Calculated properties

Compound	Case	Method	Remark	⁹¹Zr quadrupole coupling constant C$_Q$ [MHz]	Asymmetry of the EFG tensor	∫(ρ↑ − ρ↓) dV over the atom's Voronoi cell [electrons]	N$_s$↑ − N$_s$↓ in the atom's PAW sphere [electrons]	d-orbital spin population in the atom's PAW sphere [electrons]
monoclinic O$_2$Zr	N interstitial defect (N$_\text{i}$), charge 0, spin 1/2, about C1 symmetry, nucleus: Zr with 7 O at 2.10 to 2.32 Å and 1 N at 2.20 Å, 2.2 Å from the atom with the most spin	HSE06 hybrid DFT	this charge is never the stable one	17.2	0.42	-0.003	-0.001	-0.005